First-principles data

r2SCAN predicts that DyTa7O19 (No. 188) has an elastic tensor component C11 of 285 GPa, an elastic tensor component C12 of 234 GPa, an elastic tensor component C13 of 99.0 GPa, an elastic tensor component C33 of 390 GPa and an elastic tensor component C44 of 77.6 GPa.
r2SCAN gives Ba3Ag4In2 (No. 12) an unscreened intraband plasma energy of 2.85 eV, a minimum unscreened plasma energy over polarizations of 2.16 eV, a lowest plasmon excitation energy of 8.06 eV, a quasi-static Q_LSPR (−ε1/ε2) at 633 nm of 0.64, a percentage of solar radiation absorbed by an opaque slab of 39 % and a luminous transmittance T_lum for a 10 nm thin film of 41 %.
r2SCAN+rVV10 gives Rb3As2Br6Cl3 (No. 164) an E_f of -1.30 eV per atom.
r2SCAN+U gives AgNi(SO4)2 (No. 2) an elastic tensor component C44 of 33.6 GPa, an elastic tensor component C55 of 34.1 GPa, an elastic tensor component C66 of 38.6 GPa, an elastic tensor component C14 of 18.1 GPa, an elastic tensor component C15 of 15.5 GPa and an elastic tensor component C16 of 9.4 GPa.
r2SCAN+rVV10 predicts that Sr4CaY3Te8 (No. 166) has a bare plasma frequency ωpl of 3.28 eV, an rms band velocity at the Fermi level of 5.81 ×10⁵ m/s, a ρ0λ product of 28.2 ×10⁻¹⁶ Ω m², a lowest plasma frequency ωp of 2.90 eV, a maximum Drude plasma frequency of 3.46 eV and a ρλ along the most favorable axis of 26.1 ×10⁻¹⁶ Ω m².
r2SCAN predicts that Zn3FeCr8Se16 (R3m) has a saturation magnetisation μ_0M_s of 0.40 T.
r2SCAN gives VRh5 (No. 65) an unscreened intraband plasma energy of 5.59 eV, a minimum unscreened plasma energy over polarizations of 4.71 eV, a lowest plasmon excitation energy of 9.28 eV, a quasi-static Q_LSPR (−ε1/ε2) at 633 nm of 0.60, a percentage of solar radiation absorbed by an opaque slab of 22 % and a luminous transmittance T_lum for a 10 nm thin film of 7 %.
r2SCAN+rVV10 predicts that silver aluminum ditelluride (AgAlTe2) (No. 31) has an n-type DOS effective mass of 0.16 mₑ, a CB effective density of states at 300 K of 1.6e+18 cm^-3, a gap to the next-higher conduction band of 0.05 eV, an effective mass (holes) of 0.46 mₑ, a hole DOS effective mass of 0.70 mₑ and an effective valence band density of states (300 K) of 1.5e+19 cm^-3.
r2SCAN predicts that Sr3Pd8Zn (No. 160) has a bare plasma frequency ωpl of 3.14 eV, an rms band velocity at the Fermi level of 3.20 ×10⁵ m/s, a ρ0λ product of 17.9 ×10⁻¹⁶ Ω m², a lowest plasma frequency ωp of 2.88 eV, a maximum Drude plasma frequency of 3.26 eV and a ρλ along the most favorable axis of 17.1 ×10⁻¹⁶ Ω m².
r2SCAN+rVV10 shifted to the HSE06 gap predicts that CsKGeSeS2 (C2/m) has a static index of refraction (electronic only) of 2.00, an electronic contribution to the dielectric constant of 4.02, a refractive index at 589 nm of 2.08, a Δn(λ → ∞) of 0.157, a 589 nm birefringence of 0.189 and a νd of 18.
r2SCAN predicts that PdPtCuIn (No. 119) has a ρλ figure of merit along the worst transport axis of 15.4 ×10⁻¹⁶ Ω m².
r2SCAN gives ordered Zr0.5Ti0.5N (No. 166) a colour parameter L* of 91, a color coordinate a* of -4, a b* value of 32 and a chroma (C*ab) of 32.